Computed values

Task: estimate the r2SCAN+rVV10 result for amorphous 61.3Ta2O5·31.9HfO2·6.7Nb2O5 (remark: a learned potential made the glass).
Answer: average Z*(Hf) 5.43 e, average Z*(Nb) 5.91 e, average Z*(O) -2.49 e and average Z*(Ta) 6.11 e